Task: estimate the HSE12 result for Sc2N in P63mc (remark: without LO-TO splitting).
Answer: highest zone-center phonon 466 cm⁻¹

Q: What does PBEsol+D3(BJ) give for NaClF6 in R-3 (remark: without LO-TO splitting)?
A: The highest zone-center phonon is 580 cm⁻¹.

Q: What does GGA-PBEsol give for cubic BaFeO3 in Pm-3m (at 1.5 GPa) (remark: without LO-TO splitting)?
A: The highest zone-center phonon is 455 cm⁻¹.

Task: estimate the HSE result for Al2CuIr in P-6m2 (remark: without LO-TO splitting).
Answer: highest zone-center phonon 342 cm⁻¹

Task: estimate the GGA-PBEsol result for Al2InYN4 in I-4 ((001) plane strained biaxially by +1.5%) (remark: without LO-TO splitting).
Answer: highest zone-center phonon 668 cm⁻¹

Q: What does PET-OMat-S (machine-learned potential) give for TlAl2Ir3Mn3Ta3 in Imm2 ((001) plane strained biaxially by -2.25%) (remark: without LO-TO splitting)?
A: The highest zone-center phonon is 331 cm⁻¹.

Task: estimate the GGA-PBEsol result for WNb4C2N3 in P-6m2 (remark: without LO-TO splitting).
Answer: highest zone-center phonon 725 cm⁻¹

Task: estimate the r²SCAN+D3(BJ) result for InSb3Se2Te4 in R3m (in the BiSb3Se2Te4 lattice) (remark: without LO-TO splitting).
Answer: highest zone-center phonon 183 cm⁻¹